DFT results

At the DFT (r2SCAN) level, Ac$_4$BrClN$_2$O$_2$ [No. 21] shows a mean distance from Cl to its 22 nearest neighbours of 4.015 Å.